Q: What does HSE give for Na on Zn's site next to S on O's site in wurtzite ZnO (space group P63mc) (charge 0, spin 1/2, about C3v symmetry, nucleus: O with 3 Zn at 1.91 to 1.94 Å and 1 Na at 2.13 Å, 3.44 Å from the atom with the most spin, mean of 3 alike) (remark: this charge is never the stable one)?
A: The isotropic ¹⁷O hyperfine constant A<sub>iso</sub> is -5.15 MHz, the axial component of the ¹⁷O hyperfine tensor, (A∥ − A<sub>iso</sub>)/2 is -6.40 MHz, the ¹⁷O quadrupolar coupling constant C<sub>Q</sub> is 3.72 MHz, the nuclear quadrupole coupling asymmetry η is 0.03, the spin density integrated over the atom's Voronoi cell is 0.037 electrons and the s contribution to the site's PAW-sphere spin magnetisation is 0.001 electrons.

Q: What does harmonic transition-state theory on rev-vdW-DF2 give for CH<sub>3</sub>OH* + O* → CH<sub>3</sub>O* + OH* on Mo(110) predosed to 6.2 O per nm² (slab cell with a surface area of 1.12 nm²) (remark: this method missed its lab check on clean surfaces' barriers)?
A: The log10 of the forward rate coefficient in s⁻¹ per surface site at 200 °C, for unit coverages of the reactants is 10.1, the log10 of the forward rate coefficient in s⁻¹ per surface site at 300 °C, for unit coverages of the reactants is 10.6, the log10 of the forward rate coefficient in s⁻¹ per surface site at 400 °C, for unit coverages of the reactants is 11.0 and the log10 of the reverse reaction rate per site in s⁻¹ at unit coverages and 300 °C is 6.3.